Computed values

According to r2SCAN+rVV10, a Pca2_1 HfO2 (101) slab in vacuum (8 cation layers) (polar axis along c, 2 O per surface replaced by 2 F each, per 36 Å² cell) (remark: not checked against measurements; includes the effect of the field from its faces' net charge; it may have no barrier to the lower form; only metastable) has an excess energy per surface area (mean of both faces, relative to the crystal and free HF and H2O at 0 K) of -0.065 J/m², an energy relative to the bulk monoclinic (P21/c) phase and free HF and H2O at 0 K of 26.4 meV per cation, an energy change from the bare film (per O replaced by 2 F, taking up HF and giving off H2O, negative if favorable) of -2.765 eV and an energy above the lowest structure found for this film of 67 meV per cation. According to LDA on r2SCAN+rVV10 geometries, an isolated slab with 6 metal-atom layers built from bulk P42/nmc Hf0.5Zr0.5O2 in the (110) orientation (indexed on a 3.6 × 3.6 × 5.2 Å cell, Hf and Zr in alternate planes, with 1 × (3 O replaced by 2 N) on each face per 26 Å² cell) (remark: not checked against measurements; the film left that phase as it relaxed, and what it became depends on the search) has an excess energy per surface area (mean of both faces, relative to the crystal and free NH3 and H2O at 0 K) of 4.782 J/m², an energy relative to the bulk monoclinic (P21/c) phase and free NH3 and H2O at 0 K of 1389.3 meV per cation, an energy change from the bare film (per 3 O replaced by 2 N, taking up NH3 and giving off H2O, negative if favorable) of 4.245 eV and a magnitude of the difference between its faces' vacuum levels of 0.04 eV. At the one-shot HSE06 on r2SCAN+rVV10 orbitals and geometries level, a Pca2_1 ZrO2 (111) slab in vacuum (5 cation layers) (polar axis along c, 1 O per surface replaced by 2 F each, per 46 Å² cell) (remark: not checked against measurements; includes the effect of the field from its faces' net charge; it may have no barrier to the lower form; only metastable) shows an excess energy per surface area (mean of both faces, relative to the crystal and free HF and H2O at 0 K) of 0.453 J/m², an energy relative to the bulk monoclinic (P21/c) phase and free HF and H2O at 0 K of 191.8 meV per cation and an energy change from the bare film (per O replaced by 2 F, taking up HF and giving off H2O, negative if favorable) of -2.262 eV.